Calculated properties

r2SCAN run on amorphous In2O3 (a-In2O3), O atom (bonded to 3 In; 2.88 Å from the defect) at an O vacancy (charge +2; the missing O was bonded to 4 In; nearest metals In at 2.2 Å, In at 2.6 Å, In at 2.7 Å, In at 2.8 Å and In at 3.6 Å) (remark: such values missed their lab check; a learned potential made the glass; includes a lasting rearrangement of the glass) finished: NQCC C_Q for ¹⁷O = 5.63 MHz, asymmetry η_Q of the quadrupole coupling tensor = 0.46
HSE06 on r2SCAN geometries run on InSb:N (F-43m, N_N = 4.5×10²⁰ cm⁻³, 3.12% of Sb sites), ordered neutral dopants, r2SCAN+rVV10 lattice parameters of the pristine host, spin-orbit coupling neglected (remark: not checked against measurements; the doped cell's gap is inverted; the doped cell is a semimetal) finished: ΔE_V on doping (host-core aligned) = -0.034 eV, unfolded spectral weight of the valence band maximum = 93 %, N-projected weight of the valence-band edge = 0.9 %, conduction-band shift ΔE_c relative to the undoped crystal, aligned at the host cores = -0.548 eV, unfolded weight at the conduction band edge E_c = 64 %, nitrogen character of the conduction band edge = 3.4 %
HSE06 ΔSCF on r2SCAN+rVV10 geometries run on SiO2(101) (α-cristobalite, OSiMe3: 2.4 nm⁻², OH: 2.4 nm⁻²), C atom (in C5H5F3O2; bonded to 3 H and C) of reacted trifluoroacetylacetone (enol) (turned into C6H8F3O2 (with CH3 from the slab, on Si)), surface coverage 0.61 nm⁻² (remark: its lab check passed, but had no case like this; one of several forms of this termination; other products may be lower) finished: C 1s binding energy (referenced to the vacuum level of the adsorbate-free surface, calibrated to one measured line) = 290.18 eV
HSE06 ΔSCF on r2SCAN+rVV10 geometries run on bare InP (110) substrate, surface In atom (bonded to 3 P, and to N of the adsorbate; 0.4 Å below the adsorbate-free surface's top heavy atom) beside the adsorbed product of the step Ti(NMe2)4 → Ti(NMe2)3* + NMe2*, surface coverage 0.68 nm⁻² (remark: its lab check passed, but had no case like this; its calibration, in a metal, may not carry over; the product may have lower forms) finished: In 3d5/2 binding energy (referenced to the vacuum level of the adsorbate-free surface, calibrated to one measured line) = 449.17 eV
ωB97X-D3(BJ) run on product complex for the gas-phase ligand-exchange reaction Si(CH3)(OCH3)3 + Al(CH3)3 → Si(CH3)2(OCH3)2 + Al(CH3O)(CH3)2, S = 0 finished: r(Al–O) for the bond made in the reaction = 1.75 angstrom, aluminum-oxygen bond order from Mayer analysis for the bond that the reaction forms = 0.93
DD-r2SCAN run on cubic Y2O3 (Ia-3), Zr on Y's site, on the Y site with 6 O neighbours at a mean 2.28 Å, net spin 1 μB at charge 0 and 0 μB at charge -1, in a metastable form at charge -1 (remark: a lower electronic state was found; such values missed their lab check) finished: E_rel (q = 0, from the q = -1 geometry) = 1.13 eV, dimensionless Huang–Rhys coupling constant S for the defect relaxing in charge state 0 from its charge -1 geometry = 38, effective phonon energy ħΩ in charge state 0, along the 0/-1 configuration coordinate = 25 meV, E_rel (q = -1, from the q = 0 geometry) = 1.07 eV, dimensionless Huang–Rhys coupling constant S for the defect relaxing in charge state -1 from its charge 0 geometry = 30, effective phonon energy ħΩ in charge state -1, along the 0/-1 configuration coordinate = 30 meV
rev-vdW-DF2//r2SCAN+rVV10 run on W(CO)6(ads) on bare β-phase Si3N4(0001), adsorbed without dissociation, 0.67/nm² (remark: not checked against measurements; the surface is metastable, as it has a lower form) finished: adsorption energy, negative when adsorption is favourable = -4.83 eV
rev-vdW-DF2 on r2SCAN+rVV10 geometries run on non-crystalline ZnSnO3, reaction Sn-O + HF → Sn-F + H-O of one molecule with one Sn-O bond, minimum over the sampled bonds of this type (remark: the same calculation in r2SCAN+rVV10 missed its lab check on reaction energies; a learned potential made the glass; the search is unsure in glasses with a metal; the attacked bond doesn't fully break) finished: overall reaction energy from the free gas molecule and guest-free glass to the product (negative if downhill) = -0.70 eV
rev-vdW-DF2 run on Sc-terminated ScSi(010) with one Si atom 0.4 Å below the surface replaced by Sb, cell axes ordered c < a < b, Sb displaced from the lattice site after relaxation (remark: run without spin, though it may be magnetic) finished: Δz of Sb from the topmost clean-surface atoms (positive outward) = 1.39 angstrom, Sb offset from the lattice site = 1.78 angstrom, r(Sb–nearest Sc) = 2.92 angstrom, q_Bader(Sb) = -1.33 e, maximum relaxation distance of any host atom = 0.12 angstrom
r2SCAN+rVV10 run on amorphous TiSi2O6, one Xe atom, at one cell's bottleneck, in a ring of 2 Ti, 5 Si and 7 O atoms, centred 1.53 Å from the nearest atom of the undisturbed glass, closest contact Xe to Ti 2.74 Å, at the transition state (remark: a learned potential made the glass; bonds of the glass change) finished: harmonic wavenumber ν̃ of the highest-frequency guest mode in a rigid glass matrix = 170 cm-1, 2nd highest harmonic vibrational wavenumber of the guest in the rigid glass = 120 cm-1
r2SCAN run on monoclinic HfO2 (P21/c), lanthanum-copper pair (La_Hf–Cu_i), net spin moment: 1 μB for charge -1, 0 μB for charge -2 (remark: one charge is never the lowest (negative U)) finished: generalized coordinate change ΔQ, charge states -1/-2 = 2.71 amu^½ Å, ΔR_max between charge states -1 and -2 = 0.18 angstrom
RPBE on r2SCAN geometries run on an extra P atom in amorphous W50Si20N30, relaxed from the largest voids, mean over sites (remark: the same calculation in r2SCAN missed its lab check; a learned potential made the glass; single hops understate the barrier to diffusion) finished: minimum single-hop barrier = 1.33 eV, dissolution energy at the saddle point of the lowest-barrier hop, relative to bulk P = 1.53 eV
LC-ωPBE-D3(BJ)/SMD//B3LYP-D4 run on O–O-preserving pathway for Mo–N cleavage by H2O2(aq) in a MoO2(OH)-NHMoO2OH cluster representing the oxidized surface of molybdenum nitride, 3 additional explicit waters, etchant concentration 1 mol/L, via initial coordination of the entering group to the metal (remark: this method missed its lab check; includes the metal's uptake of water; the metal may hold too few waters; forms with a further bridge, which can be much lower, were left out) finished: Gibbs energy ΔG of the post-reactive complex relative to the reactants at infinite separation (25 °C) = -96.7 kJ/mol
r2SCAN on r2SCAN+rVV10 geometries run on Ru(0001), with a quarter layer of O in hcp hollows (2×2), I atom (bonded to H, and to Ru of the surface) of intact adsorbed HI, coverage 0.99 per nm² (remark: at best metastable, as a reacted form is lower) finished: I Bader charge (ground state) = 0.18 e, Bader charge of I with the core hole (hole charge included) = 0.36 e, Bader electrons gained by the adsorbate upon core-hole creation (overestimates the charge transfer) = 0.71
r2SCAN+rVV10 run on PH3 adsorbed on graphite(0001), coverage 0.77 per nm², intact finished: shortest nonbonded distance from P of the adsorbed species to C of the substrate surface = 3.38 angstrom, maximum change in P–H bond length upon adsorption = 0.001 angstrom
HSE06 run on rocksalt MgO, sodium-sodium pair (Na_Mg–Na_Mg), charge -1, spin 1/2, about C2v symmetry, nucleus: Mg with 6 O at 2.03 to 2.12 Å, 2.05 Å from the atom with the most spin, mean of 2 alike (remark: HSE06, which gave the structure, may spread the hole too far; the isotropic part lacks core polarization) finished: ²⁵Mg Fermi contact term a_iso = 5.00 MHz, b(²⁵Mg) = (A∥ − a)/2 = -0.52 MHz